| Crystal | Space group | Theory | Remark | net spin moment [μ_B/atom] |
|---|---|---|---|---|
| monoclinic BHO₂ | C2, monoclinic | DFT (r2SCAN) | - | 0.00 |
| tetragonal Ge₄Nd₂NiRh₃ | P-4m2, tetragonal | DFT (r2SCAN) | 4f moments left out | 0.00 |
| orthorhombic O₄Zr₃ | Amm2, orthorhombic | DFT-PBEsol | - | 0.00 |
| tetragonal O₆TiV₂ | P4₂/mnm, tetragonal | DFT (r2SCAN) | the magnetic order is undecided | 0.22 |
| NdNi2Sb2 | I4/mmm | DFT (r2SCAN) | 4f moments left out | 0.00 |
| La3Tm | P63/mmc | DFT (r2SCAN) | 4f moments left out; the magnetic order is undecided | 0.14 |
| rhombohedral AlO₆Sc₃ | R-3, rhombohedral | DFT (r2SCAN) | - | 0.00 |
| orthorhombic CrCuFKO₄ | Pna2₁, orthorhombic | DFT (r2SCAN) | the magnetic order is undecided | 0.00 |
| monoclinic O₁₆PdPo₇ | C2, monoclinic | DFT (r2SCAN) | - | 0.00 |
| tetragonal K₂N₄O₃ | P-42₁m, tetragonal | r2SCAN+rVV10 | - | 0.00 |
| rhombohedral B₆Ba₂MgO₁₂ | R-3, rhombohedral | hybrid DFT (HSE06) | - | 0.00 |
| Tm2O2(O2) | C2/m | DFT (r2SCAN) | 4f moments left out | 0.00 |
| monoclinic K₃NbO₄ | P2/c, monoclinic | r2SCAN+rVV10 | - | 0.00 |
| γ-Ca₂O₄Si | - | DFT (r2SCAN) | - | 0.00 |
| orthorhombic B₂Mg₂Rh₃ | Cmmm, orthorhombic | DFT (r2SCAN) | - | 0.00 |
| rhombohedral N₂PbTh | R-3m, rhombohedral | r2SCAN+rVV10 | - | 0.00 |
| Cu3AgP8 | P21/c | DFT-PBEsol | - | 0.00 |
| trigonal As₂I₁₂Mg₃ | P-3, trigonal | hybrid DFT (HSE06) | - | 0.00 |
| tetragonal I₂Mg | P4₂/mnm, tetragonal | DFT (r2SCAN) | - | 0.00 |
| Li3AlP2 | Cmce | DFT (r2SCAN) | - | 0.00 |
| hexagonal MgN₃V₂ | P6₃/mmc, hexagonal | DFT (r2SCAN) | the magnetic order is undecided | 0.11 |
| orthorhombic C₇MoSc₅Tc | Amm2, orthorhombic | DFT-PBEsol | - | 0.00 |
| Na2TaNbO4 | P-6m2 | hybrid DFT (HSE06) | - | 0.00 |
| monoclinic MgS₆Y₂Zr | P2₁/c, monoclinic | r2SCAN+rVV10 | - | 0.00 |